The etch step (*Si)2SiBr2 + Br(g) → (*Si)SiBr3 + *Si• (Br• breaking the Si-Si back bond; once the site has reacted with 1 HBr) on Si(111) with every top Si atom bearing a single H (1.15 nm² cell) was studied in HSE06-D3(BJ)//r2SCAN+rVV10 (remark: this method missed its lab check on barriers; its electronic state is in doubt; semilocal DFT tends to lower or remove radicals' barriers; the path was followed in a higher electronic state; the saddle covers only a later part of the step), where its activation barrier (from the start of the path) equals -0.06 eV and its overall barrier (largest rise from any state to a later one) equals 0.00 eV.